Task: estimate the transition-state theory on optB88-vdW//r2SCAN+rVV10 result for the reaction [C7H17NO2Si]H* + MoO2Cl2 → [C7H17NO2Si]MoO2Cl* + HCl at a full inhibitor layer of (3-aminopropyl)triethoxysilane (bound by APTES + H* → SiC7H18NO2* + C2H6O; 1.4 per nm²) on OH-terminated amorphous SiO₂ (4.1 OH nm⁻²) (10 Pa gas pressure, 1.45 nm² cell) (remark: not checked against measurements; one patch of a glass that a learned potential made; the slab has a lower form; with estimated vibrations).
Answer: log10 of the net rate per site in s⁻¹, ignoring competing reactions (250 °C) -2.9, log10 of the net rate per site in s⁻¹, ignoring competing reactions (400 °C) -2.3 and log10 of the net rate per site in s⁻¹, ignoring competing reactions (550 °C) -1.8

Q: What does HISS give for self-trapped holes (a peroxide at charge +2) in amorphous In-Ga-Zn oxide (In:Ga:Zn = 2:3:1) (on atoms within a few Å of an O site at the top of the valence band, originally bonded to Ga at 1.90 Å, Zn at 1.96 Å, In at 2.09 Å) (remark: a learned potential made the glass; not checked against measurements, and a related check on crystals missed; one site in one model)?
A: The transition level below conduction band (+2/0) is 2.32 eV and the transition level above valence band (+2/0) is 1.43 eV.

Task: estimate the r2SCAN+rVV10//rev-vdW-DF2 result for Mn(CO)₅H(s) (molecular crystal, space group C2/c, Z = 4 in the primitive cell) (remark: the same calculation in rev-vdW-DF2 missed its lab check on differences between like compounds; melting and decomposition are ignored).
Answer: log10 of the vapor pressure in Pa (-100 °C) -4.1, log10 of the vapor pressure in Pa (-50 °C) 0.2, log10 of the vapor pressure in Pa (0 °C) 2.9, log10 of the vapor pressure in Pa (25 °C) 3.9 and sublimation temperature at a vapor pressure of 1 Torr 257 K

Task: estimate the rev-vdW-DF2//r2SCAN+rVV10 result for the reaction C3H7Si* → C3H7* + Si* at a full inhibitor layer of trichloro(propyl)silane (bound by Si(nPr)Cl3 → SiC3H7* + 3 Cl*; 2.0 per nm²) on pristine Mo(110) (1.54 nm² supercell) (remark: r2SCAN+rVV10 missed its lab check on layers' densities and losses; other bonds change too).
Answer: activation barrier 1.82 eV

Q: What does HISS give for dangling bond on a silicon atom with two Si and one O nearest neighbors, in the vicinity of the HfO₂/Si(001) interface (0.4 Å into the Si from interface 1, the upper (001) face of Si against HfO2, total charge +1, reaction: Si-H + H on an anion → bare Si + H2) (remark: one path at one site in one model; the end was held apart, and is no minimum; the same calculation in HSE06 missed its lab check)?
A: The reaction energy (final less initial state) is 2.53 eV.

Q: What does LDA give for a parallel bilayer heterostructure with the top HfS₂ layer translated over the bottom GaS layer from AbbA BcA to AbbA CaB stacking (site letters run upward, cations lowercase and anions uppercase, layers constrained to equal in-plane lattice constants) (remark: not checked against measurements)?
A: The lattice constant is 3.547 Å, the change in the electrostatic potential step (vacuum above minus below) is 98.3 mV, the switchable 2D polarization (half the magnitude of the change in the vertical dipole per area) is 0.435 pC/m, the sliding barrier (out of AbbA BcA stacking) is 22.97 meV per unit cell, the sliding barrier per area (out of AbbA BcA stacking) is 2.108 meV/Å² and the sliding barrier (out of AbbA CaB stacking) is 4.35 meV per unit cell.

Q: What does scalar-relativistic r2SCAN give for the isolated neutral Sr–Ru diatomic system (Φ = V/V_C, with V_C the bare-nucleus Coulomb repulsion, lowest electronic state found) (remark: not checked against measurements)?
A: The screening function (0.8 Å apart) is 0.0167, the screening function (0.9 Å apart) is 0.0115, the screening function (1 Å apart) is 0.00774, the screening function (1.1 Å apart) is 0.00520, the screening function (1.2 Å apart) is 0.00349 and the screening function (1.3 Å apart) is 0.00230.

Task: estimate the LAK on r2SCAN geometries result for an O atom (bonded to 4 In; 3.66 Å from the defect) at an O vacancy holding two H (charge +2; as one H on metal and a hydroxyl; the missing O was bonded to 2 In and 1 Ga; nearest metals Ga at 1.9 Å, In at 2.3 Å, In at 2.3 Å, Ga at 3.6 Å and In at 3.7 Å) in amorphous indium gallium oxide with an atomic In:Ga ratio of 1:1 (remark: such values missed their lab check; a learned potential made the glass).
Answer: quadrupole coupling C_Q of ¹⁷O -3.04 MHz

Task: estimate the CCSD(T)//ωB97X-D3(BJ) result for the gas-phase dissociative electron attachment e⁻ + SiH3(StBu) → SiH2(StBu) + H⁻ (remark: not checked against measurements).
Answer: thermochemical threshold energy at 0 K 3.07 eV

Q: What does PBE0-D3(BJ)//ωB97X-D3(BJ) give for the gas-phase dissociation SiMe3(NHMe) → SiMe2(NHMe) + CH3 (remark: not checked against measurements)?
A: The bond dissociation energy at 0 K is 3.72 eV.

Q: What does r2SCAN+rVV10//rev-vdW-DF2 give for the reaction chd* → cyclo[CH2CHCHCHCHCH]* + H* on Ir(111) precovered with 11.6 F per nm² (1.03 nm² cell, chd: 1,3-cyclohexadiene) (remark: the same calculation in rev-vdW-DF2 missed its lab check on clean surfaces' barriers; any barrier to entering the layer is left out)?
A: The energy of the transition state relative to the gas-phase reactant is -3.42 eV.

Q: What does scalar-relativistic MP2 give for the isolated neutral Pd–W diatomic system (lowest electronic state found, relative to the separated-atom limit) (remark: not checked against measurements; lacks spin-orbit coupling, which matters here; less sure, as one determinant describes the pair poorly)?
A: The interaction energy (2.2 Å apart) is -1.968 eV.

Q: What does PBEsol ΔSCF on r2SCAN+rVV10 geometries give for a surface Ti atom (bonded to 8 Si, and to O of the adsorbate; level with the adsorbate-free surface's top heavy atom; one of 2 alike) beside intact adsorbed HCOOH on bare C54-TiSi2(001) (coverage 0.64 per nm²) (remark: its lab check passed, but had no case like this; the thin slab distorts; the surface is metastable, as it has a lower form)?
A: The core-level Ti 2p3/2 binding-energy shift (relative to the substrate's own line) is 0.51 eV.

Task: estimate the RPBE//rev-vdW-DF2 result for COH adsorbed on the Ni (111) facet (remark: the same calculation in rev-vdW-DF2 missed its lab check).
Answer: formation energy (against CH4(g), H2O(g) and H2(g)) 1.86 eV

Task: estimate the r2SCAN+rVV10 result for (La, N) co-substituted perovskite SrHfO₃ (1 La on Sr sites and 1 N on O sites per 8 formula units) (cell relaxed to zero stress, most favorable configuration found, in space group Pm) (remark: not checked against measurements).
Answer: share of N in the valence band edge 0.43, share of O in the valence band edge 0.39, share of Hf in the valence band edge 0.15, share of Hf in the conduction band edge 0.77, share of Sr in the conduction band edge 0.08 and share of La in the conduction band edge 0.07

Task: estimate the PBEsol on HSE06 geometries result for a substitutional Os impurity at the Ga site in IGZO (space group P2/m, No. 10) (Ga and Zn ordered in rows, charge +3, spin 1, about Cs symmetry, nucleus: O with 1 Ga at 1.93 Å, 1 Os at 2.06 Å and 2 Zn at 2.10 Å, 2.06 Å from the atom with the most spin) (remark: the sign means little, as η is near 1).
Answer: quadrupole coupling eQVzz/h of ¹⁷O 2.24 MHz